When Li12Mg3Si4 in I-43d is calculated with DFT (r2SCAN), the colour CIELAB (L*) is 77, the colour CIELAB (a*) is 0.00, the colour CIELAB (b*) is 4 and the colour CIELAB (C*) is 4.